DFT results

| crystal | space group | system | theory | remark | M_tot per cell [Bohr magnetons] | largest atomic spin magnetic moment [Bohr magnetons] |
|---|---|---|---|---|---|---|
| anatase-type SnO2 | I41/amd | As substituting for O, 1 in 20 | PBE | - | 1 | 0.400 |
| Sc2GaAlO6 | R3, #146 | V_Sc⁰ (site 1 of 2), 40-atom cell | r2SCAN | - | 3 | 0.604 |
| CdHgSeTe | Pmm2 | neutral Te-on-Hg antisite, 32-atom cell | PBEsol+D3(BJ) | doubtful: the moment doesn't fit the electron count, so bands are partly filled on this k-mesh | 1.899 | 0.510 |
| GaAlN2 | P3m1, #156 | V_Ga⁰ (site 1 of 2), 32-atom cell | PBEsol | doubtful: the moment doesn't fit the electron count, so bands are partly filled on this k-mesh | 2.686 | 0.427 |
| InAl2N3 | P6_3mc, #186 | C_N (next to 1 Al and 3 In), 1 in 18 | PBEsol | doubtful | 0.119 | 0.031 |
| GeSi7 | Pm, #6 | V_Si⁰ (site 3 of 7), 32-atom cell | PBEsol | doubtful | 0.167 | 0.031 |
| Bi2Sb4Se3Te6 | - | Sn_Sb (site 1 of 2) in a sheet, 12.5% Sn | PBE | doubtful | 0.279 | 0.033 |
| zircon-type YAsO4 | - | Y_i⁰, 36-atom cell | optB88-vdW | - | 0.997 | 0.134 |